Formula & Symmetry & System & Theory & Remark & Result & measured \\
\hline
SnSi₃ & P4̄m2 & neutral silicon vacancy (next to 2 Si and 2 Sn), 32-atom supercell, Si-rich conditions & PET-OMat-S (machine-learned potential) & - & formation energy 1.97 eV & - \\
PbCdSeTe(112̄0) surface & R3m & film 4.3 angstroms in thickness & rev-vdW-DF2 & - & theoretical smallest direct gap 2.050 eV & - \\
NiFe & C2/m & - & r²SCAN & - & density of states within about 0.2 eV of the Fermi level 0.747 states/eV per atom; mean Fermi velocity 3.485 10⁵ m/s; spin polarisation near the Fermi level -64.59 %; largest spin moment on one atom 2.870 μB & Fe0.5Ni0.5 (alloy, Fm-3m): ordered moment 2.54 μB (single crystal, for Fe, 300 K, disordered, neutron scattering) \\
iridium monosilicide(001) surface & P2₁3 & film 9.5 angstroms in thickness & r²SCAN & - & mean distance to the nearest neighbour 2.420 Å; distance between the film's outermost nuclei 7.665 Å; shortest distance between two atoms 2.386 Å & - \\
Pt₃Ni₃Ge₂Si & Pm & - & RPBE & - & volume 14.2 Å³/atom & - \\
hexagonal close-packed aluminium & - & neutral interstitial nitrogen, biaxially strained by -2.4% in the (0001) plane, cell of 36 atoms & PBE & - & largest shift of a host atom 0.180 Å & - \\
HfPtS4 & - & sheet & PBE & - & electron affinity 5.19 eV & - \\
TaWN₂ & Pmm2 & neutral tantalum vacancy, vs. pure elements, 32 atoms/cell & r2SCAN+rVV10 & doubtful: it includes the strain energy of another functional's geometry & formation energy 0.02 eV & - \\
HfZr₂TiO₈ & I4̄ & neutral oxygen vacancy (3-fold site), 24-atom host supercell & HSE06 & - & theoretical widest gap near the Fermi level 3.027 eV; theoretical gap between filled and empty levels 1.403 eV & - \\
As2Si3O9 & P63/m & sheet, 1 layer & PBE+D3(BJ) & - & hole mass (harmonic mean over directions) 7.944 m_e & - \\
InAl2N3 & Cm & Ge substituting for Al (site 4 of 4), 1 in 12 & PBE & - & lattice constant a 12.14 Å; lattice constant b 3.257 Å; lattice constant c 7.772 Å; mean distance from the doped site to its 4 nearest neighbours 1.930 Å; change in volume per atom 1.146 % & - \\
Sc₂YInO₆ & R3 & - & LDA & - & electron effective mass 0.56 m_e & - \\
copper(I) chromite & C2/m & tin atom occupying a chromium lattice site, 1 of 8 replaced & HSE03 & doubtful: the moment doesn't fit the electron count, so bands are partly filled on this k-mesh & theoretical widest gap near the Fermi level 2.576 eV; theoretical gap between filled and empty levels 0.000 eV; net spin moment of the cell 3.251 μB; largest spin moment on one atom 2.896 μB & undoped CuCrO2 (R-3m): band gap 3.2 eV \\
W2MoGeSi5 & Cm & - & PET-OMat-S (machine-learned potential) & - & volume 13.9 Å³/atom & - \\
InAlSbAs & P3m1 & cadmium atom occupying an indium lattice site (next to 3 As and 1 Sb), 1 of 9 replaced & r²SCAN & doubtful & substitution energy 0.26 eV & - \\
SnHfO4 & Cmmm & (100) surface, 6.8 Å film & LAK & - & ionization potential 8.02 eV & - \\
ThWB4 & Cmmm & Ta substituting for W, 1 in 4 & r2SCAN+rVV10 & doubtful: it includes the strain energy of another functional's geometry & substitution energy -0.81 eV & - \\
WMnCo2P2 & Pmn21 & - & PBEsol & - & volume 11.4 Å³/atom & - \\
MoSeTe & P6₃mc & - & PBE+D3(BJ) & - & lattice constant a 3.380 Å; lattice constant c 13.14 Å; density 7.725 g/cm³; mean distance to the nearest neighbour 2.593 Å; mean spacing of the layers 6.571 Å & - \\
CrCo2Al & Fm-3m & (110) surface, 8.0 Å film & WC & doubtful & density of states within about 0.2 eV of the Fermi level 1.143 states/eV per atom; spin polarisation near the Fermi level 53.06 %; largest spin moment on one atom 2.271 μB & - \\
MgPbSeTe & R3m & neutral selenium vacancy, vs. pure elements, 28 atoms/cell & LDA & doubtful: it includes the strain energy of another functional's geometry & formation energy 2.70 eV & - \\
TaNb₂CN₂ & Immm & - & PET-OMat-S (machine-learned potential) & - & volume 11.2 Å³/atom & - \\
Ti₂SiGe(010) surface & P6̄m2 & film 5.2 angstroms in thickness & r²SCAN & - & density of states within about 0.2 eV of the Fermi level 0.721 states/eV per atom & - \\
Cu2Sb-type manganese aluminum germanide(100) surface & - & film 5.8 angstroms in thickness & vdW-DF2 & - & magnetic moment 0.84 μB/atom & - \\